First-principles data

Task: estimate the r²SCAN+U result for lithium manganese rhodium oxide (Li2MnRh3O8) (R-3m).
Answer: μ_Mn 2.78 μ_B and μ_Rh -0.19 μ_B